With r²SCAN, we obtain for largely disordered Cd$_{3}$Pb deposited on a-ZrO$_{2}$ (remark: a learned potential made the glass; this method failed its lab check) an eWF of 3.793 eV.

Calculations on crystalline MoYN2 on amorphous Al2O3 with 4.5 O/nm² between them with r²SCAN (remark: a learned potential made the glass; this method failed its lab check) yield an eWF of 4.236 eV.